DFT results

At the r²SCAN level, As1 Ga3 In1 N1 P2 (Pmm2, #25) (under biaxial strain of +3% in the (001) plane) shows a largest Ga–ligand distance in the first coordination shell of 2.435 Å and an out-of-plane strain normal to (001) of -3.087 %.
According to evGW0@r2SCAN, H6 La1 Na1 Ru1 (F4̄3m, #216) has a calculated energy gap of 3.89 eV.
According to r2SCAN+rVV10, Ga4SnSb2Te (I-42m) (remark: doubtful: it includes the strain energy of another functional's geometry) has a formation enthalpy of -0.18 eV/atom.
At the HSE12s level, Al1 Cu2 Ir1 (F4̄3m, #216) shows a lowest zone-centre optic mode frequency (negative when imaginary) of 144.4 1/cm.
At the PBEsol level, Ag1 Ga2 Si5 (C2/m, #12) shows an average Si-site bond length (12 nearest neighbors) of 2.860 Å.
At the HSE06 level, Cl2 Na1 (C2/m, #12) (remark: doubtful: it relaxed to a cell whose proportions differ from the given one's by over 8%; without LO-TO splitting) shows a highest optical phonon frequency at Γ of 518 1/cm.
At the PBEsol level, In1 Ru2 Y3 (P4/mmm, #123) (under biaxial strain of +1% in the (110) plane) shows an electronic density of states near the Fermi level (within about 0.2 eV) of 0.535 states/eV per atom, a total energy per atom referenced to zero strain of 1.631 meV per atom and a mean in-plane stress (negative in compression) of 1.219 GPa.
At the PBEsol level, VTa5Pt2 (P-4m2) (remark: without LO-TO splitting) shows a highest optical phonon frequency at Γ of 271 1/cm.